bare Cu(111) surface, bis(N,N'-diisopropylacetamidinato)manganese adsorbed, in-plane cell area 1.48 nm² by transition-state theory on rev-vdW-DF2//r2SCAN+rVV10 (remark: this method missed its lab check on desorption; crowded by its periodic images; the adsorbed molecule has a nearly broken bond) -> Arrhenius activation energy Ea,des for desorption of the intact molecule, T = 250 °C 1.80 eV, 150 °C rate constant for desorption as the intact molecule, as log10(k/s⁻¹) 1.0, 250 °C rate constant for desorption as the intact molecule, as log10(k/s⁻¹) 5.2, 350 °C rate constant for desorption as the intact molecule, as log10(k/s⁻¹) 7.9, 450 °C rate constant for desorption as the intact molecule, as log10(k/s⁻¹) 9.9
bare W(110) surface, reaction HfCl4 → HfCl3* + Cl* at a full inhibitor layer of octylphosphonic acid (bound by OctPO3H2 → PC8H18O3* + ½ H2; 5.4 per nm²), 10 Pa gas pressure, 1.48 nm² cell by transition-state theory on rev-vdW-DF2//r2SCAN+rVV10 (remark: not checked against measurements; a higher saddle may lie on the way; from a constrained structure, not a true saddle; includes a rearrangement of the surface; the inhibitors move aside, over an unknown barrier; with estimated vibrations) -> Arrhenius activation energy for reaction from the adsorbed state (250 °C) 2.38 eV, log10 of the forward rate constant from the adsorbed state (s⁻¹) at 250 °C -11.6, log10 of the reactive uptake coefficient at 250 °C -25.0
amorphous HfO2 with 6.7 OH per 100 Å² of surface, reaction [C7H5O2]* + HfCl4 → Cl* + [C7H5O2]HfCl3* at a full inhibitor layer of benzoic acid (bound by PhCOOH + OH* → C7H5O2* + H2O; 5.0 per nm²), less one molecule per cell,, in-plane cell area 1.19 nm² by ωB97M-V//r2SCAN+rVV10 (remark: not checked against measurements; an unconfirmed saddle; one patch of a glass that a learned potential made) -> transition-state level, with the zero of energy at the separated reactants -0.33 eV, Ea from the adsorbed state 0.32 eV
hydroxylated α-cristobalite SiO2(101) (4.9 single silanols/nm²), reaction O-H* + HfCp(NMe2)3 → O-Hf(C5H5)(NMe2)2* + HNMe2 (HfCp(NMe2)3 = (cyclopentadienyl)tris(dimethylamido)hafnium), in-plane cell area 1.63 nm² by r2SCAN+rVV10 -> transition-state Bader charge of the reacting O atom -1.54 e, transition-state Bader charge of the reacting H atom 0.57 e, transition-state Bader charge of the reacting Hf atom 2.35 e, transition-state Bader charge of the reacting N atom -1.25 e